r2SCAN+rVV10 with HSE06 band edges gives La2Hf2O7(110) (Fd-3m)/PbTiO3(110) (Pm-3m) a VBM of the film relative to the substrate of -0.68 eV and a CBM of the film relative to the substrate of 2.52 eV.

r2SCAN+rVV10 gives I4/mmm TiGa3(112) on R-3m B6O(01-12) (remark: this method failed a lab check: work of separation) a W_sep of 3.02 J/m².